DFT results

[PET-OMAD-S (machine-learned potential)] Mg2HgZn2Te5 [#160], +4.5% shear, axes [0001] and [11-20]: energy relative to the unstrained cell = 2.247 meV/atom, shear stress = 0.523 GPa
[r2SCAN+D3(BJ)-ATM] Sr2Sc3InO8 [#8] (remark: doubtful): hole mass (harmonic mean over directions) = 1.493 m_e
[r2SCAN+rVV10] Ba2HfO4 [Pbam]: volume = 16.6 Å³ per atom
[MACE-MPA-0 (machine-learned potential)] ε-tricobalt nitride, +1.5% uniaxial strain parallel to [0001]: volume = 9.5 Å³ per atom
[DFT-PBEsol] NaLi3O2 [P-4m2]: lowest optical phonon at the zone centre (negative if imaginary) = 95.59 cm⁻¹, mean electronic relative permittivity = 3.003, long-wavelength refractive index (mean over directions) = 1.733, birefringence (extraordinary less ordinary index) = 0.003
[PET-OMat-S (machine-learned potential)] ZnRhF6 [#148]: volume = 13.1 Å³ per atom
[GFN1-xTB (tight binding)] 2H graphite (carbon): lowest optical phonon at the zone centre (negative if imaginary) = 22.15 cm⁻¹
[rVV10] BiAsTe3 [#8] (remark: without LO-TO splitting): top optical phonon = 173 cm⁻¹
[hybrid DFT (HSE06)] Mn3ZnC [Pm-3m], +1.2% biaxial strain in the (110) plane: theoretical band gap = 0.00 eV
[DFT-PBEsol] Al3PAs2 [#44]: energy of formation = -0.48 eV per atom
[MS2] NbWC [#156]: density of states within about 0.2 eV of the Fermi level = 0.357 states/eV per atom, mean Fermi velocity = 6.372 10⁵ m/s
[DFT (r2SCAN)] CsK4CuO2Se [#123] (remark: doubtful): hole mass (harmonic mean over directions) = 3.726 m_e